WMoTe4 (space group P-6m2), neutral W vacancy, 24-atom cell by rev-vdW-DF2 => mean outward shift of the defect site's first shell of neighbours -0.079 Å, largest shift of a host atom 0.267 Å
α-gallium germanium telluride, two-dimensional structure, 1 layer thick by DFT (LDA) => cleavage energy 0.2 J/m²
tetragonal magnesium chromite (space group I4_1/amd, no. 141), neutral magnesium vacancy defect (VMg), 28-atom supercell, referenced to the pure elements by DFT (r2SCAN) => formation energy 7.1 eV
monoclinic ordered Ta0.5Nb1.5CN (space group Pm, no. 6) by DFT (PBE) (remark: doubtful: it includes the strain energy of another functional's geometry) => formation energy -0.7 eV per atom
antimonselite (antimony selenide) by DFT (LDA) => computed widest gap near the Fermi level 0.780 eV, computed gap between filled and empty levels 0.780 eV; vs experiment: band gap 1.2 eV (orthorhombic)
NiCuAl (space group P3m1), (11-20) surface, 5.3 Å film by DFT (PBEsol) => surface energy 1.7 J/m²
tetragonal Ti3SiO8 (space group P-4m2, no. 115), nitrogen substituting for oxygen (NO) (next to 2 Ti), substitution level 1/16 by DFT (PBEsol) (remark: doubtful) => largest spin moment on one atom 0.511 μB
trigonal TaVC (space group P3m1, no. 156), (11-20) facet, 6.0 Å thick layer by WC => density of states within about 0.2 eV of the Fermi level 0.958 states/eV per atom
rhombohedral InAlO3 (space group R32, no. 155) by DFT (PBEsol) => mean electronic relative permittivity 4.128
tetragonal ThGeTe (space group I4/mmm, no. 139), (100) facet, 8.3 Å thick layer by DFT (PBEsol) (remark: doubtful) => density of states within about 0.2 eV of the Fermi level 0.343 states/eV per atom
rhombohedral PtSnMoSe6 (space group R3, no. 146), two-dimensional structure, 2-layer-thick film by rev-vdW-DF2 (remark: doubtful: the cells may differ in a second way, such as a distortion that only some of them made, so their differences needn't come from the stated change) => electron affinity 5.3 eV
R8 Si (space group R-3), (11-20) surface, 7.1 Å film, hydrogen-capped by DFT (LDA) => ionization energy 5.0 eV
Sc5InN6 (space group C2/m) by WC => hole mass (harmonic mean over directions) 0.396 m_e
alpha-bismuth triborate (space group C2, no. 5), neutral boron vacancy defect (VB) (4-fold site), cell size N_atoms = 30 by DFT (r2SCAN) => mean outward shift of the defect site's first shell of neighbours 0.116 Å, largest shift of a host atom 0.237 Å
tetragonal RuNiAl3 (space group I4mm, no. 107) by DFT (PBE) => lattice constant a 3.090 Å, lattice constant c 14.05 Å, density 5.957 g/cm³, mean distance to the nearest neighbour 2.536 Å, shortest distance between two atoms 2.495 Å
rhombohedral KInS2 (space group R-3m, no. 166), (11-20) facet, 5.8 Å thick layer by DFT (r2SCAN) => electron affinity 2.6 eV
tin monoxide, fluorine substituting for oxygen (FO) in a sheet, x_F = 5.56% by DFT (PBE) => density of states within about 0.4 eV of the Fermi level 0.161 states/eV per atom
hexagonal germanium dioxide, (0001) facet, 9.5 Å thick layer by HSE06@PBE => ionization energy 9.6 eV
NbWMo2S8 (space group Cm), sheet, 2 layers by PBE+D3(BJ) => mean distance to the nearest neighbour 2.407 Å, height between the outermost atoms 9.059 Å, mean spacing of the layers 5.896 Å
Ga2AsP (space group P-4m2), neutral P-on-As antisite, 32-atom cell, from the pure elements by DFT (PBE) => formation energy -0.2 eV
RbZn4As3 (space group P4/mmm), Cs substituting for Rb, 1 in 4 by PBEsol+D3 => computed gap between filled and empty levels 0.099 eV
rhombohedral In2PBi (space group R3m, no. 160) by DFT (PBE) => density of states within about 0.2 eV of the Fermi level 0.174 states/eV per atom, mean Fermi velocity 3.607 10⁵ m/s
TiSi2-type titanium digermanide, (001) facet, 8.8 Å thick layer by DFT (PBEsol) => density of states within about 0.2 eV of the Fermi level 0.936 states/eV per atom
Mg3Cd (space group P63/mmc), (0001) surface, 10.2 Å film by DFT (PBE) => density of states within about 0.2 eV of the Fermi level 0.467 states/eV per atom
orthorhombic zirconium ruthenium phosphide, (001) facet, 10.9 Å thick layer by DFT (PBE) (remark: doubtful: it includes the strain energy of another functional's geometry) => surface energy 2.4 J/m²
L12 MnPt3 (space group Pm-3m, no. 221) by DFT (PBEsol) => formation energy -0.3 eV per atom
SnPtS4 (space group P2/m) by PET-OMAD-S+D3(BJ) (machine-learned potential) => lowest optical phonon at the zone centre (negative if imaginary) 97.29 cm⁻¹
Pb2HfTiO6 (space group P4/mmm) by DFT (PBEsol) => volume 13 Å³ per atom
orthorhombic CaPtO3 (space group Cmcm, no. 63), neutral platinum vacancy defect (VPt), cell size N_atoms = 30 by DFT (PBE) => mean outward shift of the defect site's first shell of neighbours 0.171 Å, largest shift of a host atom 0.567 Å
triclinic W4CrMoN6 (space group P1, no. 1) by DFT (r2SCAN) (remark: doubtful: it includes the strain energy of another functional's geometry) => energy of mixing from W2MoN3 and W2CrN3 in the Cm structure -7.212 meV/atom
orthorhombic ordered Hf0.5Ti0.5N (space group Pmmn, no. 59) by MACE-MPA-0 (machine-learned potential) => shear modulus (Hill average) 134.9 GPa, Young's modulus (Hill average) 345.1 GPa, Poisson's ratio (Hill average) 0.279, longitudinal speed of sound in a polycrystal 6.687 km/s, transverse speed of sound in a polycrystal 3.703 km/s, elastic Debye temperature 556.8 K
rhombohedral TiNbC2 (space group R-3m, no. 166), (10-10) facet, 4.5 Å thick layer by DFT (LDA) => work function 4.1 eV